Zn12Ag3Ti (P4/mmm) by r2SCAN → average QTAIM atomic volume of Ti 11.3 Å^3, average QTAIM atomic volume of Ag 17.8 Å^3, average QTAIM atomic volume of Zn 14.3 Å^3
MgKHBr2 (P4/mmm) by r2SCAN → Mg–H nearest-neighbor distance 1.92 Å, Mg–Br nearest-neighbor distance 2.75 Å, K–Br nearest-neighbor distance 3.36 Å